Computed values

Compound  Symmetry  Case  Method  Result
La2Cu2O5  Pbam  -  LDA+U  mean density of states in a window of roughly ±0.4 eV centred on EF 0.248 states/eV per atom
PtLaMgGe2  I-4m2, No. 119  neutral antisite lanthanum on the magnesium sublattice (LaMg), supercell of 25 atoms  HSE  mean density of states in a window of roughly ±0.4 eV centred on EF 0.221 states/eV per atom
Zr2C (dizirconium carbide)  P-3m1, No. 164  titanium at the zirconium position (TiZr), with 25% titanium  HSEsol  mean density of states in a window of roughly ±0.4 eV centred on EF 0.512 states/eV per atom
Fe5Si3  Im-3m, No. 229  manganese at the iron position (MnFe) (next to 8 Fe), with 20% manganese  HSE  mean density of states in a window of roughly ±0.4 eV centred on EF 0.201 states/eV per atom; spin polarization P close to the Fermi level 95.83 %; total magnetic moment per cell 3 μ_B; max. atomic spin moment ms 3.308 μ_B